Simulation summary

Task: estimate the PBEsol ΔSCF on r²SCAN+rVV10 geometries result for a surface C atom (bonded to 3 H, and to F of the adsorbate; 1.4 Å below the adsorbate-free surface's top heavy atom) beside reacted XeF2 (split into Xe (with no bond to the surface), CH3F (with CH3 from the slab, with no bond to the surface) and F (on Si)) on am-SiO$_2$ with a surface concentration of 4.1 Si-CH$_3$ moieties per nm² (coverage 0.69 per nm²) (remark: its lab check passed, but had no case like this; one small patch, and a learned potential made the glass; other products may be lower).
Answer: core-level C 1s binding energy (from the vacuum level of the adsorbate-free surface, calibrated to one measured line) 291.76 eV